r2SCANh run on TcPt15S16 (C2/m) finished: ΔEf = -0.5 eV per atom
r2SCAN run on Ga3Cu2RbO6 (R-3m) finished: ΔEf = -1.6 eV per atom
r2SCAN+D4 run on V2O5 (C2/m) finished: ΔEf = -2.5 eV per atom [expt.: V2O5 (Pmmn): formation enthalpy = -1551.3 kJ/mol (298 K)]
r2SCAN run on AlIn2Mg4Ag2LiS10 (C2) finished: ΔEf = -1.2 eV per atom
r2SCAN run on Ti3Si (P42/n) finished: ΔEf = -0.5 eV per atom
r2SCAN run on Mo2Sc3Si3 (P63/mcm) finished: ΔEf = -0.7 eV per atom
r2SCAN+rVV10 run on Ge3SeS2 (Pnma) finished: ΔEf = -0.3 eV per atom
r2SCAN run on NiCu6Zn8 (Pm-3m) finished: ΔEf = -0.1 eV per atom